Calculated properties

r2SCAN gives a Zn atom (bonded to 5 O; 3.99 Å from the defect) at an O vacancy (charge +2; the missing O was bonded to 4 Ga; nearest metals Ga at 1.9 Å, Ga at 2.1 Å, Ga at 2.2 Å, Ga at 2.4 Å and Ga at 3.6 Å) in a-GaZnO (Ga:Zn = 5:1) (remark: not checked against measurements; a learned potential made the glass; without the cell's charged background, about 0.2 eV higher per unit of positive charge; with the core hole its sign may differ) an initial-state Zn 1s binding-energy shift (relative to its element's mean in the defect-free film) of 0.32 eV and an initial-state Zn 1s binding-energy shift (relative to the same atom without the defect) of 0.36 eV. r2SCAN gives a Zn atom (bonded to 4 O; 2.90 Å from the defect) at interstitial H (charge +1; as a hydroxyl; nearest metals Ga at 2.6 Å, In at 2.6 Å, Zn at 2.6 Å, Zn at 2.9 Å and Ga at 3.2 Å) in amorphous InGaZnO4 (remark: not checked against measurements; a learned potential made the glass; includes a lasting rearrangement of the glass; without the cell's charged background, about 0.2 eV higher per unit of positive charge; with the core hole its sign may differ) an initial-state Zn 1s binding-energy shift (relative to its element's mean in the defect-free film) of -0.02 eV and an initial-state Zn 1s binding-energy shift (relative to the same atom without the defect) of -0.14 eV. r2SCAN gives a Zn atom (neighbours O at 2.01, 2.09 and 2.13 Å; H at 1.76 and 1.85 Å; nearest metal Zn at 2.88 Å; 1.74 Å from the defect) at an O vacancy holding two H (charge 0; as two H on metals; the missing O was bonded to 4 In and 1 Zn; nearest metals Zn at 1.7 Å, In at 2.4 Å, In at 2.6 Å, In at 2.7 Å and In at 2.7 Å) in a-InZnO (In:Zn = 5:1) (remark: not checked against measurements; a learned potential made the glass; with the core hole its sign may differ) an initial-state Zn 1s binding-energy shift (relative to its element's mean in the defect-free film) of 0.78 eV and an initial-state Zn 1s binding-energy shift (relative to the same atom without the defect) of 0.84 eV. r2SCAN predicts that a Zn atom (bonded to 3 O; to 4 O without the defect; 1.98 Å from the defect) at an O vacancy (charge 0; the missing O was bonded to 1 Ga and 3 Zn; nearest metals Zn at 1.5 Å, Ga at 1.7 Å, Zn at 2.0 Å, Zn at 3.1 Å and Zn at 3.2 Å) in a-GaZnO (Ga:Zn = 1:2) (remark: not checked against measurements; a learned potential made the glass; with the core hole its sign may differ) has an initial-state Zn 1s binding-energy shift (relative to its element's mean in the defect-free film) of 0.43 eV and an initial-state Zn 1s binding-energy shift (relative to the same atom without the defect) of 0.48 eV. r2SCAN predicts that a Zn atom (bonded to 4 O; 3.30 Å from the defect) at an O vacancy (charge 0; the missing O was bonded to 1 Ga and 3 Zn; nearest metals Zn at 1.4 Å, Zn at 1.6 Å, Zn at 2.0 Å, Ga at 2.5 Å and Zn at 2.9 Å) in amorphous oxide with a metal composition of In:Ga:Zn = 1:3:6 (remark: not checked against measurements; a learned potential made the glass; with the core hole its sign may differ) has an initial-state Zn 1s binding-energy shift (relative to its element's mean in the defect-free film) of 0.32 eV and an initial-state Zn 1s binding-energy shift (relative to the same atom without the defect) of 0.20 eV. r2SCAN predicts that a Zn atom (bonded to 5 O; 3.33 Å from the defect) at interstitial H (charge -1; as a hydroxyl; nearest metals Zn at 2.3 Å, Zn at 2.4 Å, Zn at 2.5 Å, Zn at 2.7 Å and Zn at 2.9 Å) in a-InZnO (In:Zn = 1:3) (remark: not checked against measurements; a learned potential made the glass; it may ionize in a larger cell; metals trap two of the electrons, and in HSE06 such forms are almost never as stable as charge +1; includes a lasting rearrangement of the glass; without the cell's charged background, about 0.2 eV higher per unit of positive charge; with the core hole its sign may differ) has an initial-state Zn 1s binding-energy shift (relative to its element's mean in the defect-free film) of -0.21 eV and an initial-state Zn 1s binding-energy shift (relative to the same atom without the defect) of 0.24 eV. r2SCAN gives a Zn atom (bonded to 4 O; 3.38 Å from the defect) at an O vacancy holding one H (charge +1; as H on metal; the missing O was bonded to 1 In and 2 Ga; nearest metals Ga at 1.9 Å, Ga at 1.9 Å, In at 2.7 Å, Zn at 3.4 Å and In at 3.5 Å) in amorphous In-Ga-Zn oxide (In:Ga:Zn = 1:3:2) (remark: not checked against measurements; a learned potential made the glass; without the cell's charged background, about 0.2 eV higher per unit of positive charge; with the core hole its sign may differ) an initial-state Zn 1s binding-energy shift (relative to its element's mean in the defect-free film) of 0.62 eV and an initial-state Zn 1s binding-energy shift (relative to the same atom without the defect) of 0.11 eV. r2SCAN gives a Zn atom (bonded to 4 O; 3.05 Å from the defect) (the higher in shift of 2 such) at an O vacancy holding two H (charge 0; as two H on metals; the missing O was bonded to 2 Ga and 1 Zn; nearest metals Ga at 1.9 Å, Zn at 1.9 Å, Ga at 2.2 Å, Ga at 2.8 Å and In at 3.6 Å) in amorphous oxide with a metal composition of In:Ga:Zn = 2:1:1 (remark: not checked against measurements; a learned potential made the glass; includes a lasting rearrangement of the glass; with the core hole its sign may differ) an initial-state Zn 1s binding-energy shift (relative to its element's mean in the defect-free film) of 0.21 eV and an initial-state Zn 1s binding-energy shift (relative to the same atom without the defect) of 0.13 eV. r2SCAN predicts that a Zn atom (bonded to 5 O; 3.52 Å from the defect) at interstitial H (charge -1; as H on metal; nearest metals Zn at 1.7 Å, In at 2.1 Å, Zn at 2.3 Å, Ga at 2.6 Å and In at 3.2 Å) in amorphous oxide with a metal composition of In:Ga:Zn = 1:1:2 (remark: not checked against measurements; a learned potential made the glass; usually not the lowest form at this charge; without the cell's charged background, about 0.2 eV higher per unit of positive charge; with the core hole its sign may differ) has an initial-state Zn 1s binding-energy shift (relative to its element's mean in the defect-free film) of 0.00 eV and an initial-state Zn 1s binding-energy shift (relative to the same atom without the defect) of -0.09 eV. r2SCAN gives a Zn atom (bonded to 4 O and 1 H; to 4 O without the defect; 2.17 Å from the defect) at an O vacancy holding two H (charge 0; as two H on metals; the missing O was bonded to 3 In; nearest metals In at 1.9 Å, In at 2.2 Å, In at 2.3 Å, Zn at 2.9 Å and Zn at 3.2 Å) in amorphous oxide with a metal composition of In:Ga:Zn = 4:2:3 (remark: not checked against measurements; a learned potential made the glass; with the core hole its sign may differ) an initial-state Zn 1s binding-energy shift (relative to its element's mean in the defect-free film) of 0.15 eV and an initial-state Zn 1s binding-energy shift (relative to the same atom without the defect) of -0.12 eV. r2SCAN gives a Zn atom (bonded to 4 O; 2.71 Å from the defect) at interstitial H (charge +1; as a hydroxyl; nearest metals Zn at 2.4 Å, In at 2.5 Å, Zn at 2.6 Å, In at 2.7 Å and Zn at 2.7 Å) in amorphous In-Zn oxide (In:Zn = 1:1) (remark: not checked against measurements; a learned potential made the glass; includes a lasting rearrangement of the glass; without the cell's charged background, about 0.2 eV higher per unit of positive charge; with the core hole its sign may differ) an initial-state Zn 1s binding-energy shift (relative to its element's mean in the defect-free film) of -0.38 eV and an initial-state Zn 1s binding-energy shift (relative to the same atom without the defect) of -0.12 eV. r2SCAN gives a Zn atom (bonded to 5 O; 3.61 Å from the defect) at an O vacancy holding one H (charge -1; as H on metal; the missing O was bonded to 3 In and 1 Ga; nearest metals Ga at 2.0 Å, In at 2.3 Å, In at 2.3 Å, In at 2.8 Å and Zn at 3.5 Å) in amorphous oxide with a metal composition of In:Ga:Zn = 3:2:1 (remark: not checked against measurements; a learned potential made the glass; it may ionize in a larger cell; metals trap two of the electrons, and in HSE06 such forms are almost never as stable as charge +1; includes a lasting rearrangement of the glass; without the cell's charged background, about 0.2 eV higher per unit of positive charge; with the core hole its sign may differ) an initial-state Zn 1s binding-energy shift (relative to its element's mean in the defect-free film) of 0.05 eV and an initial-state Zn 1s binding-energy shift (relative to the same atom without the defect) of 0.00 eV. r2SCAN predicts that a Zn atom (bonded to 3 O and 1 H; to 4 O without the defect; 1.76 Å from the defect) at an O vacancy holding one H (charge +1; as H on metal; the missing O was bonded to 1 In and 3 Zn; nearest metals Zn at 1.6 Å, Zn at 2.3 Å, In at 2.3 Å, Zn at 2.9 Å and Zn at 3.6 Å) in a-InZnO (In:Zn = 1:2) (remark: not checked against measurements; a learned potential made the glass; includes a lasting rearrangement of the glass; without the cell's charged background, about 0.2 eV higher per unit of positive charge; with the core hole its sign may differ) has an initial-state Zn 1s binding-energy shift (relative to its element's mean in the defect-free film) of 0.50 eV and an initial-state Zn 1s binding-energy shift (relative to the same atom without the defect) of 0.45 eV. r2SCAN predicts that a Zn atom (bonded to 4 O; 3.49 Å from the defect) at an O vacancy holding two H (charge 0; as two H on metals; the missing O was bonded to 1 In, 2 Ga and 1 Zn; nearest metals Ga at 1.8 Å, Ga at 2.1 Å, In at 2.1 Å, Zn at 2.6 Å and Zn at 3.6 Å) in amorphous oxide with a metal composition of In:Ga:Zn = 1:2:1 (remark: not checked against measurements; a learned potential made the glass; with the core hole its sign may differ) has an initial-state Zn 1s binding-energy shift (relative to its element's mean in the defect-free film) of 0.37 eV and an initial-state Zn 1s binding-energy shift (relative to the same atom without the defect) of 0.05 eV. r2SCAN gives a Zn atom (bonded to 4 O; 2.70 Å from the defect) at interstitial H (charge -1; as a hydroxyl; nearest metals In at 2.4 Å, In at 2.5 Å, Ga at 2.6 Å, Zn at 2.7 Å and Zn at 2.8 Å) in amorphous oxide with a metal composition of In:Ga:Zn = 3:1:2 (remark: not checked against measurements; a learned potential made the glass; metals trap two of the electrons, and in HSE06 such forms are almost never as stable as charge +1; without the cell's charged background, about 0.2 eV higher per unit of positive charge; with the core hole its sign may differ) an initial-state Zn 1s binding-energy shift (relative to its element's mean in the defect-free film) of -0.04 eV and an initial-state Zn 1s binding-energy shift (relative to the same atom without the defect) of 0.65 eV. r2SCAN gives a Zn atom (bonded to 4 O; 3.89 Å from the defect) at an O vacancy (charge +2; the missing O was bonded to 1 In and 3 Zn; nearest metals Zn at 2.0 Å, Zn at 2.3 Å, In at 2.4 Å, Zn at 2.6 Å and Zn at 3.3 Å) in amorphous In-Ga-Zn oxide (In:Ga:Zn = 1:1:4) (remark: not checked against measurements; a learned potential made the glass; without the cell's charged background, about 0.2 eV higher per unit of positive charge; with the core hole its sign may differ) an initial-state Zn 1s binding-energy shift (relative to its element's mean in the defect-free film) of 0.20 eV and an initial-state Zn 1s binding-energy shift (relative to the same atom without the defect) of 0.17 eV. r2SCAN predicts that a Zn atom (bonded to 4 O; 1.74 Å from the defect) at an O vacancy holding two H (charge +2; as one H on metal and a hydroxyl; the missing O was bonded to 1 In and 3 Zn; nearest metals Zn at 1.7 Å, Zn at 2.2 Å, Zn at 2.2 Å, In at 2.5 Å and Zn at 3.0 Å) in amorphous oxide with a metal composition of In:Ga:Zn = 2:1:3 (remark: not checked against measurements; a learned potential made the glass; without the cell's charged background, about 0.2 eV higher per unit of positive charge; with the core hole its sign may differ) has an initial-state Zn 1s binding-energy shift (relative to its element's mean in the defect-free film) of 0.49 eV and an initial-state Zn 1s binding-energy shift (relative to the same atom without the defect) of 0.52 eV. r2SCAN predicts that a Zn atom (bonded to 4 O; 3.08 Å from the defect) at interstitial H (charge +1; as a hydroxyl; nearest metals Zn at 2.3 Å, Zn at 2.5 Å, In at 2.7 Å, Ga at 2.9 Å and Ga at 3.0 Å) in amorphous oxide with a metal composition of In:Ga:Zn = 2:2:1 (remark: not checked against measurements; a learned potential made the glass; includes a lasting rearrangement of the glass; without the cell's charged background, about 0.2 eV higher per unit of positive charge; with the core hole its sign may differ) has an initial-state Zn 1s binding-energy shift (relative to its element's mean in the defect-free film) of 0.63 eV and an initial-state Zn 1s binding-energy shift (relative to the same atom without the defect) of 0.08 eV. r2SCAN predicts that a Zn atom (bonded to 5 O; 3.92 Å from the defect) at an O vacancy holding two H (charge 0; as two H on metals; the missing O was bonded to 3 In; nearest metals In at 2.0 Å, In at 2.2 Å, In at 2.5 Å, Zn at 2.6 Å and In at 3.6 Å) in amorphous oxide with a metal composition of In:Ga:Zn = 3:1:1 (remark: not checked against measurements; a learned potential made the glass; with the core hole its sign may differ) has an initial-state Zn 1s binding-energy shift (relative to its element's mean in the defect-free film) of 0.15 eV and an initial-state Zn 1s binding-energy shift (relative to the same atom without the defect) of 0.01 eV. r2SCAN gives a Zn atom (neighbours O at 1.98, 1.99 and 2.01 Å; H at 1.61 Å; nearest metal In at 2.77 Å; 1.61 Å from the defect) at interstitial H (charge -1; as H on metal; nearest metals Zn at 1.6 Å, In at 1.8 Å, In at 3.0 Å, Ga at 3.2 Å and In at 3.2 Å) in amorphous oxide with a metal composition of In:Ga:Zn = 4:1:1 (remark: not checked against measurements; a learned potential made the glass; usually not the lowest form at this charge; without the cell's charged background, about 0.2 eV higher per unit of positive charge; with the core hole its sign may differ) an initial-state Zn 1s binding-energy shift (relative to its element's mean in the defect-free film) of 0.23 eV and an initial-state Zn 1s binding-energy shift (relative to the same atom without the defect) of -0.29 eV. r2SCAN predicts that a Zn atom (bonded to 4 O; 2.51 Å from the defect) at an O vacancy holding two H (charge +2; as one H on metal and a hydroxyl; the missing O was bonded to 4 Zn; nearest metals Zn at 2.1 Å, Zn at 2.2 Å, Zn at 2.3 Å, Zn at 2.8 Å and Zn at 3.7 Å) in amorphous Ga-Zn oxide (Ga:Zn = 1:5) (remark: not checked against measurements; a learned potential made the glass; without the cell's charged background, about 0.2 eV higher per unit of positive charge; with the core hole its sign may differ) has an initial-state Zn 1s binding-energy shift (relative to its element's mean in the defect-free film) of 0.17 eV and an initial-state Zn 1s binding-energy shift (relative to the same atom without the defect) of 0.37 eV. r2SCAN gives a Zn atom (bonded to 4 O; 3.66 Å from the defect) at interstitial H (charge -1; as a hydroxyl; nearest metals Zn at 2.3 Å, Zn at 2.4 Å, Zn at 2.4 Å, Zn at 2.5 Å and In at 2.8 Å) in amorphous In-Zn oxide (In:Zn = 1:5) (remark: not checked against measurements; a learned potential made the glass; it may ionize in a larger cell; metals trap two of the electrons, and in HSE06 such forms are almost never as stable as charge +1; without the cell's charged background, about 0.2 eV higher per unit of positive charge; with the core hole its sign may differ) an initial-state Zn 1s binding-energy shift (relative to its element's mean in the defect-free film) of -0.27 eV and an initial-state Zn 1s binding-energy shift (relative to the same atom without the defect) of -0.51 eV.